FeC2N2Se2 in C2/m; DFT-r2SCAN (remark: not the ground state); largest spin moment on one atom: 3.366 μB
OsHCl6 in C2/m, no. 12, external pressure of 2 GPa; r2SCAN0; largest spin moment on one atom: 2.109 μB
Li2CrOBr5 in Cm; revPBE0 (remark: doubtful: it relaxed to a cell whose proportions differ from the given one's by over 8%); largest spin moment on one atom: 1.019 μB
vanadium tin iodide VSn2I6 in C2/m, no. 12; PBEsol+SOC; largest spin moment on one atom: 2.613 μB; largest orbital moment on one atom, in size: 0.037 μB
HgMn4S2Te3 in R3m, on the lattice of HgZn4S2Te3; HISS; largest spin moment on one atom: 4.592 μB
FeHCl6 in C2/m, no. 12, external pressure of 2 GPa; r2SCAN+rVV10 (remark: doubtful: two programs disagree under rVV10); largest spin moment on one atom: 2.554 μB
manganese beryllium zinc oxide MnBeZn2O4 in I-42m, no. 121, using the MgBeZn2O4 cell parameters; MS0; largest spin moment on one atom: 4.435 μB
cesium molybdenum bromide Cs2MoBr6 in Fm-3m, no. 225; DFT-HSE06; largest spin moment on one atom: 1.806 μB
cesium vanadium telluride CsVTe2 in C2/c, no. 15; v2-sregTM; largest spin moment on one atom: 1.937 μB
manganese aluminum fluoride MnAlF5 in Immm, no. 71; DFT (LDA); largest spin moment on one atom: 4.557 μB; vs measured: MnAlF5 (phase not stated): ordered moment = 4.05 μB (for Mn, 1.2 K)
CoFCl in P2_1/m, no. 11; r2SCAN+rVV10; largest spin moment on one atom: 2.632 μB
strontium chromium niobium oxide Sr2CrNbO6 in C2/m, no. 12, external pressure of 4 GPa; WC (remark: not the ground state); largest spin moment on one atom: 2.525 μB
AgCuF6 in R-3, +2.4% biaxial strain in the (11-20) plane; DFT-PBEsol; largest spin moment on one atom: 0.570 μB; mean in-plane stress, positive in tension: 1.903 GPa
TmBi2O4Br in P4/mmm, no. 123, -0.75% (001) biaxial strain; HISS (remark: doubtful: the run may have ended in a false, metastable or unconverged electronic or spin state); largest spin moment on one atom: 1.948 μB
VH4O2Br2 in C2/m, no. 12; DFT-HSE06 (remark: not the ground state); largest spin moment on one atom: 2.219 μB
Cu2MnSnSSe3 in Cm, no. 8; DFT-HSE06; largest spin moment on one atom: 4.483 μB
β-cobalt pyroarsenate, external pressure of 10 GPa; DFT-r2SCAN; largest spin moment on one atom: 2.639 μB
zinc manganese fluoride ZnMnF6 in R-3, no. 148; DFT-PBEsol; largest spin moment on one atom: 2.489 μB
gold chromium oxide Au2CrO2 in P-3m1, no. 164, +1% (0001) biaxial strain; r2SCAN+SOC; largest spin moment on one atom: 2.728 μB; largest orbital moment on one atom, in size: 0.025 μB
aluminum nickel fluoride AlNiF6 in R-3, no. 148, using the CrNiF6 cell parameters; DFT-r2SCAN (remark: doubtful: two programs disagree under PBEsol); largest spin moment on one atom: 2.260 μB
MgMn2Hg2Te5 in Imm2, on the lattice of MgCd2Hg2Te5; AM05+U; largest spin moment on one atom: 4.585 μB
CrWCl5F in P1, no. 1; HISS (remark: not the ground state); largest spin moment on one atom: 2.592 μB
VSi2I6 in C2/m, no. 12; DFT-HSE06; largest spin moment on one atom: 2.805 μB
Pb2Fe2OS2F2 in I4/mmm, no. 139, using the Ba2Fe2OS2F2 cell parameters; DFT-HSE06; largest spin moment on one atom: 3.530 μB